According to PBEsol, In2Al3As5 in C2 has a ρ<sub>calc</sub> of 4.582 g cm⁻³, an average nearest-neighbor distance ⟨d<sub>NN</sub>⟩ of 2.493 Å, a b-axis lattice constant of 5.840 Å, a cell parameter along the c axis of 9.216 Å, an interaxial angle β in the conventional cell of 134.9 deg and a mean interatomic distance between aluminum and its 4 nearest neighbouring atoms of 2.464 Å.
According to PBE, the neutral aluminum vacancy (site 3 of 3) in gallium aluminum phosphide (GaAlP<sub>2</sub>) in P3m1, No. 156 (periodic cell with 36 atoms) has a maximum site-projected spin moment of 0.206 μ_B.